DFT results

Within DFT (LDA), a (110) slab of selenium (Se) (#55) (7.2 Å slab) (remark: doubtful: it includes the strain energy of another functional's geometry) is found to have a specific surface energy of 0.2 J/m². Measurements on Se (P3121) find a mean surface energy of 0.291 J/m² (sessile drop).

Cu2SeBr (#160) was studied in MACE-MPA-0 (machine-learned potential), where its lowest zone-center optical phonon frequency (negative if imaginary) equals 46.01 cm⁻¹.

HfSn2Se6 (#12) was studied in HSE06@PBE, where its calculated direct gap E_g,dir equals 1.138 eV.

FeCo8Se4S4 (#139) was studied in DFT-PBEsol, where its volume equals 14 Å³ per atom.

Within WC, the CuPt-ordered In2AsSb(11-20) surface (6.7 Å slab) is found to have an ionization potential of 4.7 eV.

Cd-site In in Mg2SnCdSe4 (#123) (substituted fraction x = 1/4) was studied in DFT-PBEsol, where its electronic DOS in a window of about ±0.4 eV centered on the Fermi energy equals 0.114 states/eV per atom.

Within DFT-PBE, the PbSi4Ge5(100) surface (#119) (4.1 Å slab) is found to have a calculated VBM–CBM gap of 0.0 eV.

WAsI (#6) was studied in DFT (LDA), where its electronic DOS in a window of about ±0.4 eV centered on the Fermi energy equals 0.509 states/eV per atom.